{"formula": "HfCp(NMe2)3 adsorbed on Ru(0001), with a quarter layer of O in hcp hollows (2×2)", "case": "coverage 0.99 per nm², intact", "xc": "r²SCAN+rVV10", "net Bader charge on the adsorbate [e]": 0.36, "work function change on adsorption [eV]": -1.52}
{"formula": "AsH3 on Mo(110) bearing a (2×1) half layer of O at threefold sites", "case": "coverage 0.89 per nm², intact", "xc": "r²SCAN+rVV10", "remark": "at best metastable, as a reacted form is lower in r2SCAN+rVV10", "net Bader charge on the adsorbate [e]": 0.15, "work function change on adsorption [eV]": -0.64}
{"formula": "C2H4 on α-quartz SiO2(0001) with 9.7 geminal silanols per nm²", "case": "coverage 0.70 per nm², intact", "xc": "r²SCAN+rVV10", "net Bader charge on the adsorbate [e]": 0.01, "vacuum level shift on adsorption [eV]": -0.02}
{"formula": "Rh(CH2CHCH2)3 adsorbed on the Rh(111) surface precovered with 5.1 × 10^14 H atoms/cm²", "case": "1.57 nm² cell", "xc": "rev-vdW-DF2", "net Bader charge on the adsorbate [e]": 0.29, "work function change on adsorption [eV]": -1.61, "highest harmonic wavenumber of the adsorbate [cm-1]": 3130}